Relaxed structures from a DFT study of B on Ga's site at the As core of the 30° Shockley partial in GaAs (F-43m)

They can include metastable forms and reference structures, such as a clean host or a free molecule. Learned potentials proposed many of the starting structures, and made any amorphous part.

The defect in the dipole's cell (As288BGa287, charge -2), relaxed in r2SCAN:
576
Lattice="21.4436 -19.6645 0.9696 20.3312 19.6645 -0.8532 0 0 16.0337" pbc="T T T"
As 12.491 9.384 -0.354
Ga 28.728 10.239 -0.284
As 17.194 6.128 -0.184
As 24.154 6.126 -0.152
Ga 26.459 6.945 -0.204
As 19.49 9.395 -0.162
As 26.432 9.396 -0.207
Ga 14.823 10.202 -0.23
Ga 21.808 10.212 -0.154
As 14.851 12.666 -0.203
Ga 17.259 3.677 -0.121
Ga 24.218 3.673 -0.1
Ga 19.513 6.942 -0.15
As 21.814 12.666 -0.116
Ga 17.182 13.482 -0.129
Ga 24.128 13.488 -0.141
As 24.154 15.938 -0.06
As 17.244 15.939 -0.042
Ga 19.575 16.775 -0.013
Ga 15.146 0.413 0.08
Ga 26.856 -2.862 0.235
Ga 12.963 -2.862 0.299
As 12.846 -0.37 0.307
As 29.295 -6.946 0.406
As 31.64 -3.588 0.396
Ga 10.736 -6.296 0.453
Ga 31.622 -6.072 0.498
As 10.758 -3.891 0.468
As 8.398 -6.995 0.602
Ga 6.128 -2.893 0.744
Ga 33.997 -2.807 0.863
As 6.231 -0.44 0.988
Ga 3.971 0.419 1.016
As 41.191 -0.425 1.105
Ga 38.914 0.415 1.162
As 4.237 2.873 1.231
As 34.16 -0.363 1.281
Ga 6.61 3.647 1.324
As 6.65 6.116 1.4
Ga 34.488 3.752 1.508
As 34.526 6.193 1.536
Ga 8.999 6.897 1.571
Ga 11.328 10.242 1.62
As 11.474 2.496 1.742
As 32.188 2.998 1.676
As 13.665 6.064 1.726
Ga 29.908 7.001 1.672
As 29.896 9.437 1.693
As 9.802 -0.535 1.811
Ga 13.718 3.583 1.811
As 27.622 6.137 1.791
Ga 15.993 6.909 1.805
As 15.99 9.376 1.786
As 22.972 9.4 1.844
Ga 18.316 10.2 1.84
Ga 25.284 10.225 1.807
As 25.289 12.677 1.842
As 18.442 2.86 1.905
As 25.38 2.856 1.91
Ga 20.748 3.676 1.916
Ga 27.677 3.681 1.85
As 20.686 6.129 1.861
Ga 22.998 6.947 1.853
As 18.334 12.66 1.877
Ga 20.656 13.484 1.897
As 23.212 -0.42 2.047
As 30.038 -0.409 1.955
B 11.74 0.33 1.983
Ga 18.602 0.411 2.044
Ga 25.512 0.402 2.009
As 20.702 15.939 1.981
Ga 23.02 16.775 1.967
As 16.325 -0.42 2.066
As 18.726 -16.785 2.213
Ga 21.044 -15.958 2.187
As 21.041 -3.685 2.185
Ga 16.419 -2.872 2.19
Ga 23.351 -2.872 2.189
As 21.106 -13.501 2.257
Ga 16.499 -12.663 2.312
Ga 23.431 -12.687 2.274
As 16.501 -10.213 2.331
As 23.45 -10.229 2.295
Ga 18.811 -9.403 2.289
Ga 25.779 -9.424 2.348
As 18.788 -6.951 2.267
As 25.767 -6.964 2.312
Ga 14.168 -6.161 2.327
Ga 21.1 -6.138 2.255
As 14.137 -3.713 2.264
As 28.049 -3.684 2.285
Ga 30.369 -2.823 2.322
Ga 11.89 -9.463 2.443
As 11.889 -7.038 2.448
Ga 28.093 -6.143 2.382
Ga 9.631 -2.959 2.423
Ga 32.166 0.657 2.377
As 30.454 -10.282 2.491
As 32.791 -6.942 2.538
Ga 7.267 -6.149 2.627
As 7.297 -3.702 2.695
Ga 35.132 -6.154 2.759
As 35.186 -3.694 2.846
Ga 37.543 -2.89 2.942
As 2.789 -0.425 2.972
Ga 7.612 0.348 2.956
Ga 0.522 0.421 3.03
As 37.781 -0.435 3.154
Ga 35.501 0.368 3.25
As 7.829 2.797 3.322
As 35.614 2.858 3.463
Ga 10.223 3.488 3.62
As 10.188 6.003 3.58
Ga 33.38 7 3.563
As 12.495 9.391 3.648
Ga 31.083 3.853 3.691
As 31.051 6.268 3.681
Ga 12.492 6.911 3.698
Ga 28.739 10.24 3.717
As 12.707 -0.343 3.833
As 14.95 2.853 3.846
As 28.84 2.864 3.843
As 17.194 6.126 3.824
Ga 26.465 6.956 3.801
As 19.492 9.395 3.845
As 26.436 9.405 3.799
Ga 14.824 10.212 3.776
As 14.845 12.677 3.807
As 21.915 2.855 3.933
Ga 17.259 3.674 3.891
Ga 24.216 3.673 3.909
As 24.16 6.128 3.855
Ga 19.512 6.941 3.856
Ga 21.809 10.215 3.852
As 21.819 12.668 3.887
Ga 17.178 13.486 3.884
Ga 24.133 13.497 3.859
As 24.176 15.946 3.932
Ga 15.041 0.402 3.972
Ga 22.048 0.403 4.043
Ga 28.909 0.382 3.98
As 17.232 15.943 3.978
Ga 19.563 16.776 4.002
As 19.753 -0.414 4.062
As 26.623 -0.423 4.057
As 22.185 -16.783 4.184
Ga 17.577 -15.96 4.236
Ga 24.526 -15.961 4.208
As 17.571 -3.683 4.207
As 24.527 -3.694 4.22
Ga 19.87 -2.867 4.177
Ga 12.92 -2.819 4.189
As 17.638 -13.5 4.301
As 24.589 -13.503 4.28
Ga 19.952 -12.682 4.271
As 19.965 -10.225 4.293
Ga 15.346 -9.399 4.348
Ga 22.283 -9.412 4.295
As 15.324 -6.952 4.331
As 22.264 -6.957 4.271
Ga 17.627 -6.133 4.271
Ga 24.585 -6.148 4.299
Ga 26.845 -2.869 4.254
Ga 26.932 -12.714 4.361
As 13.048 -10.231 4.439
As 26.956 -10.244 4.365
As 29.299 -6.947 4.412
Ga 10.719 -6.198 4.437
As 10.697 -3.77 4.44
As 31.656 -3.588 4.401
Ga 29.291 -9.427 4.468
Ga 31.627 -6.074 4.503
As 8.404 -6.984 4.604
Ga 6.151 -2.853 4.734
Ga 34.036 -2.846 4.857
As 6.269 -0.407 4.91
Ga 32.25 0.652 4.862
Ga 3.999 0.409 4.953
As 41.148 -0.422 5.141
Ga 38.864 0.414 5.21
As 4.248 2.864 5.226
As 34.372 -0.431 5.28
Ga 6.631 3.614 5.329
As 6.659 6.094 5.395
Ga 34.509 3.757 5.487
As 34.535 6.198 5.546
As 32.226 2.978 5.64
Ga 9.007 6.875 5.554
Ga 11.328 10.24 5.625
As 9.412 -0.577 5.669
As 11.424 2.789 5.72
As 13.689 6.12 5.732
Ga 29.904 7.021 5.711
As 29.892 9.456 5.714
Ga 13.73 3.657 5.811
Ga 27.669 3.69 5.829
As 27.619 6.146 5.8
Ga 16.012 6.94 5.813
As 16.002 9.398 5.791
Ga 18.327 10.211 5.847
Ga 25.276 10.217 5.814
As 25.273 12.664 5.847
As 18.432 2.858 5.915
As 25.374 2.857 5.92
Ga 20.742 3.67 5.927
As 20.681 6.124 5.868
Ga 22.993 6.941 5.858
As 22.966 9.394 5.851
As 18.345 12.667 5.881
Ga 20.667 13.49 5.901
As 16.225 -0.409 6.018
As 30.238 -0.352 5.95
Ga 11.599 0.335 5.976
Ga 18.532 0.405 6.023
Ga 25.476 0.402 6.047
As 20.719 15.944 5.981
Ga 23.04 16.781 5.96
As 23.186 -0.422 6.074
As 18.715 -16.785 6.227
Ga 21.036 -15.958 6.199
As 21.032 -3.684 6.2
As 14.079 -3.646 6.226
Ga 16.379 -2.855 6.188
Ga 23.343 -2.874 6.203
As 21.105 -13.5 6.268
Ga 16.504 -12.657 6.321
Ga 23.43 -12.684 6.284
As 16.501 -10.207 6.345
As 23.453 -10.225 6.304
Ga 18.811 -9.398 6.302
As 25.776 -6.956 6.319
As 18.783 -6.947 6.282
Ga 14.141 -6.105 6.315
Ga 21.095 -6.137 6.268
As 28.073 -3.665 6.29
Ga 30.398 -2.786 6.32
Ga 11.879 -9.419 6.448
Ga 25.783 -9.418 6.353
As 11.862 -6.982 6.439
Ga 28.106 -6.13 6.387
Ga 9.537 -2.861 6.44
As 30.459 -10.296 6.488
As 32.789 -6.943 6.547
Ga 7.244 -6.162 6.628
As 7.256 -3.731 6.699
Ga 35.128 -6.153 6.778
As 35.173 -3.691 6.881
As 2.839 -0.42 6.949
Ga 37.525 -2.879 6.963
Ga 7.596 0.321 7
Ga 0.567 0.417 7.021
As 37.702 -0.418 7.21
Ga 35.409 0.445 7.338
As 7.81 2.791 7.35
As 35.599 2.904 7.483
Ga 10.172 3.574 7.649
As 10.173 6.063 7.611
Ga 33.372 7.005 7.568
Ga 31.083 3.736 7.676
As 31.069 6.189 7.678
Ga 12.494 6.928 7.709
As 12.499 9.404 7.659
Ga 28.728 10.259 7.726
As 14.933 2.853 7.85
As 28.812 2.888 7.84
As 17.193 6.131 7.833
Ga 26.458 6.951 7.811
As 26.433 9.403 7.807
Ga 14.831 10.215 7.785
As 14.857 12.676 7.814
Ga 28.992 0.441 7.914
As 21.909 2.853 7.944
Ga 17.242 3.675 7.898
Ga 24.214 3.674 7.918
As 24.153 6.127 7.865
Ga 19.512 6.942 7.866
As 19.492 9.397 7.855
Ga 21.809 10.215 7.861
As 21.816 12.669 7.897
Ga 17.189 13.488 7.888
Ga 24.13 13.496 7.866
As 24.166 15.946 7.944
As 26.692 -0.412 8.034
Ga 15.081 0.397 8.028
As 17.252 15.944 7.976
Ga 19.586 16.777 8.005
As 12.805 -0.415 8.057
As 19.693 -0.412 8.061
Ga 22 0.399 8.052
As 22.196 -16.785 8.184
Ga 24.535 -15.963 8.201
As 17.539 -3.672 8.208
As 24.536 -3.687 8.226
Ga 12.926 -2.857 8.25
Ga 19.844 -2.862 8.184
Ga 17.58 -15.954 8.252
As 17.639 -13.494 8.313
As 24.596 -13.505 8.283
Ga 19.954 -12.68 8.281
As 19.969 -10.222 8.302
Ga 15.331 -9.381 8.35
Ga 22.287 -9.41 8.304
As 22.269 -6.953 8.279
As 15.295 -6.927 8.327
Ga 17.605 -6.125 8.278
Ga 24.591 -6.144 8.305
Ga 26.856 -2.862 8.254
Ga 26.94 -12.715 8.354
As 13.029 -10.211 8.445
As 26.959 -10.245 8.367
As 29.298 -6.952 8.418
Ga 10.7 -6.155 8.445
As 10.664 -3.729 8.437
As 31.642 -3.59 8.413
Ga 29.294 -9.433 8.466
Ga 31.624 -6.074 8.513
As 8.395 -6.973 8.609
Ga 6.142 -2.87 8.742
Ga 33.999 -2.808 8.881
As 6.257 -0.416 8.94
Ga 3.995 0.413 8.967
As 41.21 -0.424 9.138
Ga 38.927 0.413 9.19
As 4.242 2.87 9.232
As 34.159 -0.365 9.299
Ga 6.614 3.649 9.319
As 6.652 6.12 9.405
Ga 34.489 3.753 9.524
As 34.527 6.196 9.552
Ga 8.994 6.915 9.577
Ga 11.332 10.249 9.637
As 11.417 2.791 9.72
As 32.189 2.999 9.692
As 13.688 6.124 9.741
Ga 29.908 7.013 9.687
As 29.89 9.452 9.706
As 9.424 -0.557 9.787
Ga 13.721 3.661 9.817
As 27.622 6.142 9.807
Ga 16.012 6.942 9.822
As 16.002 9.401 9.803
Ga 25.274 10.215 9.822
As 18.423 2.857 9.923
As 25.379 2.857 9.926
Ga 20.734 3.669 9.935
Ga 27.676 3.685 9.866
As 20.678 6.123 9.878
Ga 22.99 6.94 9.87
As 22.964 9.393 9.861
Ga 18.327 10.215 9.856
As 18.345 12.672 9.894
As 25.269 12.662 9.855
Ga 20.668 13.493 9.912
As 30.04 -0.41 9.97
Ga 25.502 0.402 10.023
As 20.723 15.948 9.999
Ga 23.047 16.783 9.976
As 16.223 -0.408 10.084
As 23.197 -0.42 10.059
Ga 11.599 0.343 10.093
Ga 18.527 0.404 10.061
As 18.732 -16.786 10.23
Ga 21.049 -15.96 10.202
As 21.029 -3.681 10.198
Ga 16.37 -2.857 10.21
Ga 23.343 -2.871 10.205
As 21.112 -13.503 10.274
Ga 16.497 -12.653 10.328
Ga 23.437 -12.689 10.289
As 16.495 -10.199 10.345
As 23.455 -10.231 10.311
Ga 18.808 -9.396 10.306
As 25.77 -6.965 10.326
As 18.779 -6.944 10.281
Ga 14.135 -6.117 10.344
Ga 21.093 -6.134 10.271
As 14.074 -3.669 10.277
As 28.052 -3.688 10.301
Ga 30.37 -2.825 10.338
Ga 25.783 -9.425 10.358
Ga 28.098 -6.149 10.397
Ga 32.166 0.658 10.393
As 30.456 -10.269 10.506
Ga 11.864 -9.388 10.46
As 11.834 -6.939 10.463
Ga 9.526 -2.85 10.463
As 32.794 -6.937 10.555
Ga 7.241 -6.173 10.637
As 7.258 -3.744 10.705
Ga 35.136 -6.15 10.777
As 35.191 -3.692 10.864
Ga 37.549 -2.89 10.96
As 2.871 -0.417 10.988
Ga 7.571 0.375 10.974
Ga 0.581 0.414 11.055
As 37.786 -0.436 11.176
Ga 35.504 0.366 11.268
As 7.786 2.826 11.346
As 35.618 2.856 11.477
Ga 10.157 3.579 11.637
As 10.168 6.067 11.623
Ga 33.375 7.012 11.568
Ga 31.082 3.856 11.705
As 31.049 6.272 11.694
Ga 12.493 6.926 11.72
As 12.497 9.403 11.671
Ga 28.738 10.238 11.736
As 17.188 6.125 11.842
Ga 26.463 6.955 11.818
As 26.433 9.405 11.816
Ga 14.827 10.219 11.795
As 14.85 12.684 11.826
As 14.922 2.848 11.86
As 21.911 2.853 11.947
As 28.84 2.865 11.857
Ga 17.239 3.668 11.908
Ga 24.213 3.671 11.924
As 24.158 6.126 11.872
Ga 19.508 6.938 11.876
As 19.491 9.394 11.863
Ga 21.809 10.214 11.87
As 21.82 12.669 11.907
Ga 17.184 13.491 11.902
Ga 24.135 13.493 11.879
Ga 28.907 0.382 11.991
As 17.241 15.947 11.996
As 24.179 15.947 11.96
Ga 19.575 16.778 12.018
As 19.723 -0.413 12.07
As 26.622 -0.425 12.067
Ga 15.039 0.397 12.091
Ga 22.027 0.4 12.053
As 22.196 -16.785 12.198
Ga 24.534 -15.966 12.211
As 17.554 -3.677 12.214
As 24.527 -3.696 12.231
Ga 19.856 -2.864 12.191
As 12.736 -0.427 12.203
Ga 17.581 -15.961 12.25
As 17.641 -13.5 12.313
As 24.596 -13.506 12.296
Ga 19.956 -12.684 12.284
As 19.967 -10.226 12.305
Ga 22.286 -9.413 12.309
As 22.265 -6.958 12.283
As 15.306 -6.931 12.343
Ga 24.587 -6.151 12.312
Ga 17.615 -6.128 12.285
Ga 12.922 -2.867 12.301
Ga 26.845 -2.871 12.267
Ga 26.934 -12.703 12.366
As 13.04 -10.214 12.432
As 26.957 -10.237 12.38
Ga 15.339 -9.382 12.36
As 29.301 -6.948 12.432
As 31.656 -3.588 12.419
Ga 29.294 -9.428 12.489
Ga 10.674 -6.118 12.49
Ga 31.629 -6.074 12.522
As 10.627 -3.659 12.503
As 8.389 -6.985 12.622
Ga 6.169 -2.9 12.754
Ga 34.037 -2.847 12.874
As 6.363 -0.441 12.949
Ga 32.246 0.654 12.877
Ga 4.07 0.411 13.001
As 41.177 -0.421 13.157
Ga 38.883 0.414 13.225
As 4.252 2.871 13.245
As 34.367 -0.431 13.294
Ga 6.609 3.674 13.327
As 6.65 6.133 13.418
Ga 34.509 3.757 13.496
As 34.535 6.197 13.547
Ga 9.002 6.888 13.606
As 11.387 2.776 13.736
As 32.225 2.979 13.654
Ga 29.904 7.016 13.727
As 29.892 9.451 13.731
Ga 11.329 10.242 13.651
Ga 13.715 3.64 13.83
Ga 27.668 3.688 13.844
As 13.677 6.107 13.754
As 27.618 6.144 13.816
Ga 16.004 6.931 13.831
As 15.998 9.392 13.81
Ga 25.274 10.208 13.833
As 18.433 2.855 13.928
As 25.374 2.856 13.934
Ga 20.743 3.669 13.942
As 20.68 6.123 13.886
Ga 22.992 6.938 13.876
As 22.963 9.391 13.87
Ga 18.324 10.208 13.864
As 18.345 12.665 13.9
As 25.266 12.656 13.871
Ga 20.668 13.489 13.92
As 30.234 -0.352 13.963
As 20.722 15.945 14.003
Ga 23.044 16.782 13.985
As 16.254 -0.417 14.093
As 23.188 -0.425 14.077
Ga 18.554 0.404 14.065
Ga 25.477 0.401 14.056
As 18.721 -16.784 14.241
Ga 21.044 -15.961 14.213
As 21.035 -3.687 14.206
Ga 16.395 -2.866 14.216
Ga 23.345 -2.876 14.214
As 21.108 -13.502 14.283
Ga 16.505 -12.659 14.329
Ga 23.433 -12.687 14.299
As 16.503 -10.21 14.349
As 23.454 -10.227 14.32
Ga 18.812 -9.401 14.312
As 25.776 -6.956 14.335
As 18.786 -6.95 14.288
Ga 21.097 -6.139 14.278
As 14.098 -3.666 14.303
As 28.072 -3.665 14.305
Ga 30.397 -2.786 14.336
Ga 11.632 0.375 14.289
Ga 11.88 -9.433 14.45
Ga 25.783 -9.419 14.371
As 11.865 -6.997 14.436
Ga 14.148 -6.125 14.361
Ga 28.105 -6.13 14.405
As 30.458 -10.287 14.525
As 32.789 -6.942 14.568
Ga 9.544 -2.992 14.633
Ga 7.241 -6.197 14.654
As 7.239 -3.762 14.744
Ga 35.128 -6.152 14.797
As 35.173 -3.691 14.898
Ga 37.525 -2.878 14.977
As 2.88 -0.418 14.985
Ga 0.592 0.415 15.042
Ga 7.36 0.402 15.053
As 37.699 -0.416 15.216
As 9.559 -0.604 15.296
Ga 35.406 0.448 15.349
As 7.767 2.826 15.353
As 35.597 2.907 15.496
Ga 33.377 6.987 15.575
Ga 10.181 3.484 15.716
Ga 31.082 3.732 15.692
As 10.169 6.002 15.657
As 31.07 6.183 15.693
Ga 12.481 6.9 15.737
Ga 28.992 0.44 15.929
As 14.95 2.851 15.865
As 28.81 2.885 15.856
As 26.691 -0.412 16.047
As 21.916 2.852 15.958
As 19.738 -0.418 16.078
Ga 22.031 0.399 16.067
As 22.198 -16.785 16.206
Ga 24.535 -15.966 16.225
As 17.569 -3.689 16.222
As 24.536 -3.688 16.24
Ga 19.868 -2.869 16.199
Ga 17.579 -15.954 16.265
As 17.638 -13.495 16.324
As 24.593 -13.507 16.304
Ga 19.953 -12.681 16.294
As 19.968 -10.224 16.315
Ga 22.286 -9.411 16.319
As 15.32 -6.96 16.345
As 22.269 -6.955 16.292
Ga 17.624 -6.139 16.292
Ga 24.591 -6.145 16.321
Ga 26.932 -12.708 16.385
As 13.038 -10.236 16.443
As 26.955 -10.24 16.392
Ga 15.342 -9.409 16.364
Ga 29.29 -9.425 16.495
